Compound & Symmetry & System & Theory & Remark & Result & expt. \\
\hline
TaTi5Pt2 & P-4m2 & on the lattice of TaTi5Fe2 & PBEsol & - & elastic modulus C33 403.1 GPa; elastic modulus C44 82.37 GPa; isotropic Poisson ratio (VRH) 0.328; polycrystalline longitudinal sound velocity 5.743 km/s; polycrystalline transverse sound velocity 2.905 km/s; θ_D from the mean sound velocity 397.2 K & - \\
Br2 Cl1 Rb3 & #164 & - & HSEsol+SOC & - & elastic modulus C33 21.09 GPa; elastic modulus C44 11.92 GPa; isotropic Poisson ratio (VRH) 0.284; polycrystalline longitudinal sound velocity 2.779 km/s; polycrystalline transverse sound velocity 1.527 km/s; θ_D from the mean sound velocity 150.3 K & - \\
potassium bifluoride & #166 & - & PBEsol & - & elastic modulus C33 46.38 GPa; elastic modulus C44 2.92 GPa; polycrystalline longitudinal sound velocity 4.004 km/s & - \\
Na3InCl6 & R-3 & - & r2SCAN & - & elastic modulus C33 42.78 GPa; elastic modulus C44 13.86 GPa; isotropic Poisson ratio (VRH) 0.303; polycrystalline longitudinal sound velocity 3.911 km/s; polycrystalline transverse sound velocity 2.080 km/s; θ_D from the mean sound velocity 236.1 K & - \\
calcium nickel chloride (CaNiCl6) & #148 & - & r2SCAN & - & elastic modulus C33 59.27 GPa; elastic modulus C44 18.66 GPa; polycrystalline longitudinal sound velocity 4.198 km/s; polycrystalline transverse sound velocity 2.210 km/s; θ_D from the mean sound velocity 258.7 K & - \\
cesium tetrachloromanganate(II) & #139 & - & r2SCAN & not the ground state & elastic modulus C33 38.39 GPa; elastic modulus C44 4.10 GPa; max. atomic spin moment m_s 4.588 μB; isotropic Poisson ratio (VRH) 0.323; polycrystalline longitudinal sound velocity 3.068 km/s; polycrystalline transverse sound velocity 1.570 km/s & ordered moment = 4.9 μB (α (low-temperature, K2NiF4 type), for Mn, 4.2 K, neutron diffraction) \\
Bi1 Ge1 Li1 Te3 & #156 & - & rev-vdW-DF2 & - & elastic modulus C33 48.73 GPa; elastic modulus C44 18.89 GPa; isotropic Poisson ratio (VRH) 0.254; polycrystalline longitudinal sound velocity 3.097 km/s; polycrystalline transverse sound velocity 1.780 km/s; θ_D from the mean sound velocity 190.1 K & - \\
SrNiGa6 intermetallic & #123 & - & r2SCAN & - & elastic modulus C33 147.0 GPa; elastic modulus C44 44.25 GPa; isotropic Poisson ratio (VRH) 0.248; polycrystalline longitudinal sound velocity 4.599 km/s; polycrystalline transverse sound velocity 2.661 km/s; θ_D from the mean sound velocity 333.9 K & - \\